DFT results

compound, system, theory, result
water-solvated In(OH)F(H₂O)-OIn(OH)₂(H₂O), before any attack on the bond shown by the dash, ωB97M-V/SMD//B3LYP-D4, Wiberg bond index of the In–O bond to the leaving group 0.41; partial charge on the central In from IAO population analysis 1.70 e; net atomic charge of the leaving O from IAO population analysis -0.91 e; HOMO energy -10.816 eV; lowest virtual orbital energy ε_L (possibly a diffuse state) -0.201 eV
second transition state of In-O bond rupture in the wet etching of In₂O₃ by aqueous H₂PO₄⁻ (cluster model In(OH)₂(H₂O)-OIn(OH)₂(H₂O)), "3 further explicit waters, etchant at 1 mol/L, a path on which the metal first binds the new group; at this point: In-O breaks", ωB97M-V/SMD//B3LYP-D4, Wiberg bond index of the In–O bond to the leaving group 0.08; partial charge on the central In from IAO population analysis 1.57 e; net atomic charge of the leaving O from IAO population analysis -0.92 e
the first intermediate in the aqueous cleavage of the In-O bond of In(OH)2(H2O)-OIn(OH)2(H2O) (a cluster model of In2O3) by two HF, "3 further explicit waters, etchant at 1 mol/L, its parts already together, a path on which the metal first binds the new group; at this point: with the bond whole and a new group other than water on the metal", ωB97M-V/SMD//B3LYP-D4, Wiberg bond index of the In–O bond to the leaving group 0.36; partial charge on the central In from IAO population analysis 1.59 e; net atomic charge of the leaving O from IAO population analysis -0.92 e; bond order (Wiberg) of the new In–F linkage 0.43